Simulation summary

* W$_{4}$S$_{3}$Se$_{4}$Te (space group P3m1, trigonal), at 0.5 GPa: r2SCAN+D3(BJ) volume 19.9 Å³ per atom
* K$_{6}$NbSbSe$_{8}$ (space group R3, rhombohedral): PET-MAD-S 1.6 (machine-learned potential) volume 32.7 Å³ per atom